Simulation summary

crystal, space group, theory, density of states within about 0.4 eV of the Fermi level [states/eV per atom]
TaZrInAl, P4mm, LDA, 0.544